DFT results

CO-precovered Mo(321) (7.2 CO per nm²) with adsorbed MoF<sub>6</sub>, A = 1.11 nm²
functional: rev-vdW-DF2
remark: the layer rearranges into a higher form than its reference, and a lower one may exist; an adsorbed state may be short-lived
shortest bond from adsorbate Mo to surface Mo: 3.43 Å
minimum adsorbate–surface F–Mo distance: 2.11 Å
maximum Mo-F bond length within the adsorbate: 2.18 Å